Calculated properties

| Crystal | Space group | System | Functional | Remark | Result |
|---|---|---|---|---|---|
| TaON | C2/m | point defect V_{N}, crystallographic site 4i, (x, y, z) = (0.05, 0, 0.86) | HSE06 | - | E(3+/+) - E_VBM 2.50 eV; E_CBM - E(3+/+) 0.87 eV |
| In₃AsSe₆ | P1̄ | point defect N_{Se}, crystallographic site 2i, (x, y, z) = (0.29, 0.34, 0.86) | r2SCAN+rVV10 with HSE06 band edges | further charges may be stable | E(0/-) - E_VBM 0.28 eV; E_CBM - E(0/-) 1.13 eV |
| PdCa₂O₄ | Pbam | point defect Nd_{Ca} | HSE06 | further charges may be stable; 4f levels left out | E(+/0) - E_VBM 1.68 eV; E_CBM - E(+/0) 0.76 eV |
| GaBiTeO₆ | P312 | point defect Pb_{Bi} | DD-RSH-CAM | - | E(+/0) - E_VBM 1.09 eV; E_CBM - E(+/0) 3.34 eV; E(0/-) - E_VBM 1.26 eV; E_CBM - E(0/-) 3.17 eV |
| Cu3VSe4 | P-43m | F on Se's site | r2SCAN with HSE06 band edges | - | E(+/0) - E_VBM 0.62 eV; E_CBM - E(+/0) 1.11 eV; E(0/-) - E_VBM 1.26 eV; E_CBM - E(0/-) 0.48 eV |
| Cd2Sn2AsP3 | C2 | C on P's site, site 2b at 0 0.75 0.5 | DD-RSH-CAM | - | E(0/-) - E_VBM 0.02 eV; E_CBM - E(0/-) 0.98 eV |
| Mg₂Na₁₄Te₉ | P3̄ | point defect Sb_{Te}, 6g site at (0.05, 0.69, 0.66) | r2SCAN+rVV10 with HSE06 band edges | - | E(3+/+) - E_VBM 0.23 eV; E_CBM - E(3+/+) 2.79 eV; E(+/0) - E_VBM 0.61 eV; E_CBM - E(+/0) 2.42 eV; E(0/-) - E_VBM 1.54 eV; E_CBM - E(0/-) 1.49 eV |
| ScYRb₂Te₄ | P2/m | point defect Ba_{Rb}, Wyckoff 1e, x = 0.5, y = 0.5, z = 0 | r2SCAN+rVV10 with HSE06 band edges | - | E(+/0) - E_VBM 1.70 eV; E_CBM - E(+/0) 0.06 eV |
| molybdenite (MoS₂) | P6₃/mmc | (N_{S} + Se_{S}) complex | HSE06 | N_S–Se_S(-1) has its parts in two layers | E(0/-) - E_VBM 0.28 eV; E_CBM - E(0/-) 1.16 eV |
| ordered Mg₀.₂₅Cd₀.₇₅O | Pmmm | point defect Cdᵢ | DD-RSH-CAM | further charges may be stable | E(2+/+) - E_VBM 2.07 eV; E_CBM - E(2+/+) 0.01 eV; E(+/0) - E_VBM 2.08 eV; E_CBM - E(+/0) 0.00 eV |
| AuCuSe₄ | P2₁/m | point defect Cl_{Se}, Wyckoff 2e, x = 0.65, y = 0.25, z = 0.07 | r2SCAN with HSE06 band edges | further charges may be stable | E(+/0) - E_VBM 0.47 eV; E_CBM - E(+/0) 0.02 eV |
| monoclinic HfO2 | P21/c | Ba on Hf's site next to Nb on Hf's site | r²SCAN | the host may rearrange around Ba_Hf–Nb_Hf(+2); a lower state of Ba_Hf–Nb_Hf(+2) may be missing; the host may rearrange around Ba_Hf–Nb_Hf(+1) | E(2+/+) - E_VBM -0.09 eV |
| wurtzite ZnO | P6₃mc | (Cu_{Zn} + Liᵢ) complex | PBE0 | - | E(+/0) - E_VBM 2.00 eV |
| MoIn₆O₁₂ | R3̄ | point defect Inᵢ | HSE06 | - | E(3+/2+) - E_VBM 2.72 eV; E_CBM - E(3+/2+) 0.95 eV |
| ordered CdTe₀.₇₅Se₀.₂₅ | R3m | point defect Se_{Cd}, 3a position with (x, y, z) = (0, 0, 0.74) | r2SCAN+rVV10 with HSE06 band edges | further charges may be stable | E(+/0) - E_VBM 0.16 eV; E_CBM - E(+/0) 1.03 eV |
| Sn₂ZnMgAs₄ | I4̄ | point defect Li_{Zn} | DD-RSH-CAM | - | E(0/-) - E_VBM 0.02 eV; E_CBM - E(0/-) 1.09 eV |